{"compound": "Li4PmHo3Te8", "space_group": "R-3m, #166", "method": "r2SCAN+rVV10", "electron density of states mass [m_e]": 0.93, "effective density of conduction states at 300 K [per cm³]": 2.3e+19, "distance to the next conduction band [eV]": 0.00, "hole mass [m_e]": 0.57, "hole density of states mass [m_e]": 1.5, "effective density of valence states at 300 K [per cm³]": 4.8e+19}
{"compound": "AgGaMo2O8", "space_group": "P-3m1, #164", "method": "r2SCAN meta-GGA", "electron density of states mass [m_e]": 8.4, "effective density of conduction states at 300 K [per cm³]": 6.1e+20, "distance to the next conduction band [eV]": 0.07, "hole mass [m_e]": 23, "hole density of states mass [m_e]": 34, "effective density of valence states at 300 K [per cm³]": 5e+21}
{"compound": "YTa3N6", "space_group": "P21/m, #11", "method": "r2SCAN meta-GGA", "electron density of states mass [m_e]": 1.2, "effective density of conduction states at 300 K [per cm³]": 3.2e+19, "distance to the next conduction band [eV]": 0.57, "hole mass [m_e]": 0.79, "hole density of states mass [m_e]": 1.3, "effective density of valence states at 300 K [per cm³]": 3.6e+19}
{"compound": "Rb2NiPt2O6", "space_group": "C2/m, #12", "method": "r2SCAN+U", "electron density of states mass [m_e]": 2.5, "effective density of conduction states at 300 K [per cm³]": 9.9e+19, "distance to the next conduction band of its spin [eV]": 0.44, "distance to the conduction bottom of the other spin [eV]": 0.04, "hole mass [m_e]": 5.6, "hole density of states mass [m_e]": 10}
{"compound": "FeF2·2H2O", "space_group": "C2/m, #12", "method": "r2SCAN+U+rVV10", "electron density of states mass [m_e]": 0.64, "effective density of conduction states at 300 K [per cm³]": 1.3e+19, "distance to the next conduction band of its spin [eV]": 0.23, "hole mass [m_e]": 20, "hole density of states mass [m_e]": 18, "effective density of valence states at 300 K [per cm³]": 2e+21}
{"compound": "ZnC4O4·2H2O", "space_group": "C2/c, #15", "method": "r2SCAN meta-GGA", "electron density of states mass [m_e]": 15, "effective density of conduction states at 300 K [per cm³]": 1.4e+21, "distance to the next conduction band [eV]": 0.00, "hole mass [m_e]": 7.5, "hole density of states mass [m_e]": 8.0, "effective density of valence states at 300 K [per cm³]": 5.7e+20}
{"compound": "SrAl4Se7", "space_group": "Pmn21, #31", "method": "r2SCAN+rVV10", "electron density of states mass [m_e]": 0.68, "effective density of conduction states at 300 K [per cm³]": 1.4e+19, "distance to the next conduction band [eV]": 0.12, "hole mass [m_e]": 2.8, "hole density of states mass [m_e]": 6.1, "effective density of valence states at 300 K [per cm³]": 3.7e+20}
{"compound": "C14H12ClNO3S", "space_group": "P-1, #2", "method": "r2SCAN+rVV10", "electron density of states mass [m_e]": 6.1, "effective density of conduction states at 300 K [per cm³]": 3.7e+20, "distance to the next conduction band [eV]": 0.03, "hole mass [m_e]": 13, "hole density of states mass [m_e]": 11, "effective density of valence states at 300 K [per cm³]": 8.7e+20}
{"compound": "Rb3MnSc2S6", "space_group": "C2/m, #12", "method": "r2SCAN meta-GGA", "electron density of states mass [m_e]": 9.9, "effective density of conduction states at 300 K [per cm³]": 7.8e+20, "distance to the next conduction band of its spin [eV]": 1.13, "hole mass [m_e]": 9.1, "hole density of states mass [m_e]": 10, "effective density of valence states at 300 K [per cm³]": 7.9e+20}
{"compound": "Rb2CaCrCl6", "space_group": "I4/mmm, #139", "method": "r2SCAN+U+rVV10", "electron density of states mass [m_e]": 4.8, "effective density of conduction states at 300 K [per cm³]": 2.6e+20, "distance to the next conduction band of its spin [eV]": 2.02, "hole mass [m_e]": 2.7, "hole density of states mass [m_e]": 5.6, "effective density of valence states at 300 K [per cm³]": 3.4e+20}
{"compound": "CoAuS2", "space_group": "P2/c", "method": "r2SCAN meta-GGA", "electron density of states mass [m_e]": 0.25, "effective density of conduction states at 300 K [per cm³]": 3.2e+18, "distance to the next conduction band [eV]": 0.26, "hole mass [m_e]": 0.32, "hole density of states mass [m_e]": 1.4, "effective density of valence states at 300 K [per cm³]": 4.3e+19}
{"compound": "K4HgNp3O12", "space_group": "Im-3m, #229", "method": "r2SCAN meta-GGA", "electron density of states mass [m_e]": 0.84, "effective density of conduction states at 300 K [per cm³]": 1.9e+19, "distance to the next conduction band of its spin [eV]": 0.23, "hole density of states mass [m_e]": 50, "effective density of valence states at 300 K [per cm³]": 8.8e+21, "distance to the next valence band of its spin [eV]": 0.00}
{"compound": "Ba2LaWO6", "space_group": "P21/c, #14", "method": "r2SCAN+U", "electron density of states mass [m_e]": 0.90, "effective density of conduction states at 300 K [per cm³]": 2.1e+19, "distance to the next conduction band of its spin [eV]": 0.00, "distance to the conduction bottom of the other spin [eV]": 0.33, "hole mass [m_e]": 4.6, "hole density of states mass [m_e]": 6.2}
{"compound": "C10H14O4", "space_group": "C2", "method": "r2SCAN+rVV10", "electron density of states mass [m_e]": 5.0, "effective density of conduction states at 300 K [per cm³]": 2.8e+20, "distance to the next conduction band [eV]": 0.02, "hole mass [m_e]": 7.4, "hole density of states mass [m_e]": 11, "effective density of valence states at 300 K [per cm³]": 9e+20}
{"compound": "NaSrMnBr5", "space_group": "C2/c, #15", "method": "r2SCAN+U+rVV10", "electron density of states mass [m_e]": 0.41, "effective density of conduction states at 300 K [per cm³]": 6.5e+18, "distance to the next conduction band of its spin [eV]": 0.24, "hole mass [m_e]": 4.4, "hole density of states mass [m_e]": 3.7, "effective density of valence states at 300 K [per cm³]": 1.8e+20}
{"compound": "Sr3Fe2O8", "space_group": "R-3m, #166", "method": "r2SCAN+U", "electron density of states mass [m_e]": 6.4, "effective density of conduction states at 300 K [per cm³]": 4.1e+20, "distance to the next conduction band of its spin [eV]": 0.52, "hole mass [m_e]": 3.1, "hole density of states mass [m_e]": 9.1, "effective density of valence states at 300 K [per cm³]": 6.9e+20}